Calculated properties

Compound	Symmetry	Case	Functional	Result	measured
2H-CuAlO2	P63/mmc	(11-20) surface, 5.8 Å film	PBE	conduction band minimum below the vacuum level 3.31 eV	-
rhombohedral CSi3 (11-20) surface	R3m, #160	3.4-Å-thick slab	PBE	E_vac − E_VBM 5.02 eV	-
FeNi2C	Cc	-	PET-OMat-S (machine-learned potential)	polycrystalline shear modulus in the Voigt-Reuss-Hill approximation 70.32 GPa; aggregate Young's modulus Y (VRH) 188.7 GPa; maximum phonon frequency at Γ (simulation cell) 651.0 cm⁻¹; excess enthalpy over a mechanical mixture of R-3c Ni3C and R-3c Fe3C 35.46 meV atom⁻¹	-
zinc-blende InSb (110) surface	F-43m, #216	11.7-Å-thick slab	PBEsol	E_vac − E_VBM 4.47 eV	ionisation energy 4.77 eV (single crystal, (110) face, 300 K, p-type, 5e14 cm-3, photoelectric emission)